formula	space group	system	theory	result
monoclinic SrCa3Hf4O12	Pm	Al_{Hf}, 2c lattice site at (0.99, 0.25, 0.46) in reduced coordinates	HSE06	(2+/+) CTL above the VBM 0.96 eV; (2+/+) CTL below the CBM 5.11 eV; (+/-) CTL above the VBM 1.24 eV; (+/-) CTL below the CBM 4.83 eV
ferroelectric orthorhombic hafnia	-	Sc_{Hf}-V_{O} pair	PBE0	(2+/+) CTL above the VBM 0.78 eV; (+/0) CTL above the VBM 4.47 eV; (0/-) CTL above the VBM 4.71 eV; (-/3-) CTL above the VBM 5.95 eV